Computed values

Formula, Symmetry, Functional, Au quadrupolar coupling constant C_Q (absolute value) [MHz], Highest-frequency Au NQR line [MHz], Main component V_zz of the EFG tensor at B [×10²¹ V/m²], Electric field gradient asymmetry η at the boron nucleus, B quadrupolar coupling constant C_Q (absolute value) [MHz], Highest-frequency B NQR line [MHz]
Nb₂AuB₂, Cmmm, DFT (r2SCAN), 128, 69.1, 0.45, 0.33, 0.439, 0.223